First-principles data

[MACE-MPA-0 (machine-learned potential)] Y₂TaNO₈ in Cm: ΔHf = -2.3 eV per atom
[DFT-LDA] Nb4FeSi in P4/mcc: calculated band gap = 0.0 eV
[DFT (PBEsol)] TiTaRu₂ in P4/mmm, (110) plane strained biaxially by +2%, remaining dimensions unchanged: average distance from each atom to its closest neighbor = 2.680 Å, shortest Ti nearest-neighbour distance = 2.663 Å, longest Ti–neighbour distance in the first coordination sphere = 2.698 Å
[DFT (PBE)] RbSn2PCl6 in P4/mmm, +2.4% biaxial strain in the (100) plane, other dimensions held: DOS within ~0.2 eV of EF = 1.462 states/eV per atom
[DFT (PBE)] ZrVN₂ in P4/mmm (remark: doubtful): magnetization M = 0.3 μ_B/atom
[DFT (PBEsol)] Ni₃Cd₂Ga in P4/mmm: ΔHf = -0.2 eV per atom
[PET-MAD-S 1.6 (machine-learned potential)] Ta₂W₂MoN₅ in P3m1 (remark: without LO-TO splitting): top zone-centre optical mode = 544 cm⁻¹
[r2SCAN meta-GGA] Ge₂Si in Imma: volume per atom = 22 Å3/atom
[WC] CsPbClBr₂ in P4/mmm: CBM effective mass = 0.20 m0
[PET-OMat-S (machine-learned potential)] ordered ZnSn₀.₅Ge₀.₅N₂ in Pc, -2% [100] uniaxial strain: volume per atom = 13 Å3/atom
[DFT-LDA] tetragonal hafnium oxide (remark: doubtful: it includes the strain energy of another functional's geometry): total energy with respect to the P21/c structure = 30.65 meV/atom
[DFT (PBEsol)] Mn₂PI in P3m1 (remark: not the ground state): volume per atom = 23 Å3/atom